Calculated properties

* monoclinic HfO2 (P2_1/c), complex of an In dopant on a Hf site and a F dopant on an O site (In_Hf–F_O), charge -1, spin 1/2, on the O site with 3 Hf at a mean 2.08 Å, about C1 symmetry, nucleus: Hf with 7 O at 2.06 to 2.24 Å, 4.01 Å from the atom with the most spin: DD-PBE0 on HSE06 geometries (remark: this charge is never the stable one) site spin magnetisation (Voronoi-cell integration) 0.015 electrons